DFT results

When complex of one oxygen vacancy and 2 hydrogen atoms near the a-Al₂O₃/a-In₃GaZn₂O₈ interface (at a depth of 0.4 Å in amorphous Al₂O₃ from interface 1) is calculated with DFT-HSE06 (remark: one site in one model; a lower structure may be missing; the passivant doesn't stay bonded at the defect; not checked against measurements), the E_b (positive = bound) vs. 2 isolated interstitial H atoms 5.8 Å into a-Al₂O₃, E_F at the VBM of a-In₃GaZn₂O₈ is -0.06 eV, the E_bind (>0 if bound) with respect to 2 separate H_i at 5.8 Å inside a-Al₂O₃, E_F at the a-In₃GaZn₂O₈ mid-gap is -0.06 eV and the energy gained by binding 2 separate interstitial H atoms from 5.8 Å into a-Al₂O₃ (positive if bound), E_F at the bottom of the a-In₃GaZn₂O₈ conduction band is -0.06 eV.